Compound	Space group	Case	Method	Remark	Result
ZrCdAl2	P4/mmm	on the lattice of ZrGaAl2	MACE-MPA-0 (machine-learned potential)	-	Hill-averaged shear modulus G_H 88.59 GPa; Young's modulus E in the Hill approximation 225.3 GPa; elastic constant C11 268.1 GPa; elastic constant C12 158.1 GPa; elastic constant C13 102.2 GPa; elastic constant C33 234.2 GPa
tetragonal Ga2CuIr2CrV2	P-4m2	-	v2-sregTM	-	electronic DOS in a window of about ±0.2 eV centered on the Fermi energy 0.470 states/eV per atom
Hf2Zr2Se7Te	Pm	-	r2SCAN+D3(BJ)	-	formation energy per atom -1.50 eV atom⁻¹
orthorhombic AgCuPt2Mn4	C222	+3% biaxial strain in the (001) plane	DFT (PBEsol)	-	electronic DOS in a window of about ±0.2 eV centered on the Fermi energy 0.424 states/eV per atom; DOS spin polarization near E_F -3.29 %; largest local magnetic moment (spin contribution) 3.584 μB; strain energy 23.63 meV/atom; mean in-plane normal stress in the tension-positive convention 8.672 GPa
KLaHf2O6	P4/mmm	-	MACE-MPA-0 (machine-learned potential)	-	formation energy per atom -3.45 eV atom⁻¹
triclinic GaAlP2Te4Se4	P1	+0.5% uniaxial strain along [100]	MACE-MPA-0 (machine-learned potential)	-	strain energy 0.072 meV/atom; σ_uniaxial (tensile > 0) 0.146 GPa
triclinic C24H15BiF6O8S8	P-1	-	HISS+SOC	-	calculated VBM–CBM gap 0.78 eV
trigonal ordered Mg0.5Cd0.5S	P3m1	-	RPA@r2SCAN	doubtful: it includes the strain energy of another functional's geometry	formation energy per atom -1.32 eV atom⁻¹